Calculated properties

* gaseous Rh(MeCp)(C2H4)2, name: bis(ethylene)(methylcyclopentadienyl)rhodium: binary-encounter-Bethe (BEB) theory on Hartree-Fock orbitals with an ωB97M-V threshold (remark: not checked against measurements; Hartree-Fock's electronic state may differ from DFT's) peak value of the total electron ionisation cross-section Q_ion 29.3 Å², electron impact energy at maximum σ_ion 75 eV
* gaseous TaO2I, name: iododioxotantalum: binary-encounter-Bethe (BEB) theory on Hartree-Fock orbitals with an ωB97M-V threshold (remark: not checked against measurements; Hartree-Fock's electronic state may differ from DFT's) peak value of the total electron ionisation cross-section Q_ion 11.3 Å², electron impact energy at maximum σ_ion 73 eV
* gaseous PtCl2, name: platinum dichloride: binary-encounter-Bethe (BEB) theory on Hartree-Fock orbitals with an ωB97M-V threshold (remark: not checked against measurements; Hartree-Fock's electronic state may differ from DFT's) peak value of the total electron ionisation cross-section Q_ion 10.7 Å², electron impact energy at maximum σ_ion 76 eV
* gaseous TaF5(OMe2), name: (dimethyl ether)pentafluorotantalum: binary-encounter-Bethe (BEB) theory on Hartree-Fock orbitals with an ωB97M-V threshold (remark: not checked against measurements; Hartree-Fock's electronic state may differ from DFT's) peak value of the total electron ionisation cross-section Q_ion 14.0 Å², electron impact energy at maximum σ_ion 110 eV
* gaseous HfClBr, name: bromochlorohafnium: binary-encounter-Bethe (BEB) theory on Hartree-Fock orbitals with an ωB97M-V threshold (remark: not checked against measurements; Hartree-Fock's electronic state may differ from DFT's; spin-contaminated) peak value of the total electron ionisation cross-section Q_ion 11.9 Å², electron impact energy at maximum σ_ion 62 eV
* gaseous TiCp2, name: bis(cyclopentadienyl)titanium: binary-encounter-Bethe (BEB) theory on Hartree-Fock orbitals with an ωB97M-V threshold (remark: not checked against measurements; Hartree-Fock's electronic state may differ from DFT's) peak value of the total electron ionisation cross-section Q_ion 27.5 Å², electron impact energy at maximum σ_ion 70 eV
* gaseous NbF5(NH3), name: amminepentafluoroniobium: binary-encounter-Bethe (BEB) theory on Hartree-Fock orbitals with an ωB97M-V threshold (remark: not checked against measurements; Hartree-Fock's electronic state may differ from DFT's) peak value of the total electron ionisation cross-section Q_ion 10.3 Å², electron impact energy at maximum σ_ion 118 eV
* gaseous MoO2EtCl, name: chloro(ethyl)dioxomolybdenum: binary-encounter-Bethe (BEB) theory on Hartree-Fock orbitals with an ωB97M-V threshold (remark: not checked against measurements; Hartree-Fock's electronic state may differ from DFT's) peak value of the total electron ionisation cross-section Q_ion 14.0 Å², electron impact energy at maximum σ_ion 85 eV
* gaseous Au(CNMe), name: (methyl isocyanide)gold: binary-encounter-Bethe (BEB) theory on Hartree-Fock orbitals with an ωB97M-V threshold (remark: not checked against measurements; Hartree-Fock's electronic state may differ from DFT's) peak value of the total electron ionisation cross-section Q_ion 12.4 Å², electron impact energy at maximum σ_ion 75 eV
* gaseous BMe(NEtMe), name: (ethylmethylamido)(methyl)boron: binary-encounter-Bethe (BEB) theory on Hartree-Fock orbitals with an ωB97M-V threshold (remark: not checked against measurements) peak value of the total electron ionisation cross-section Q_ion 15.2 Å², electron impact energy at maximum σ_ion 74 eV
* gaseous ZnEt2(NMe3), name: diethyl(trimethylamine)zinc: binary-encounter-Bethe (BEB) theory on Hartree-Fock orbitals with an ωB97M-V threshold (remark: not checked against measurements) peak value of the total electron ionisation cross-section Q_ion 24.8 Å², electron impact energy at maximum σ_ion 76 eV
* gaseous PH(NMe2), name: (dimethylamido)hydridophosphorus: binary-encounter-Bethe (BEB) theory on Hartree-Fock orbitals with an ωB97M-V threshold (remark: not checked against measurements) peak value of the total electron ionisation cross-section Q_ion 11.7 Å², electron impact energy at maximum σ_ion 70 eV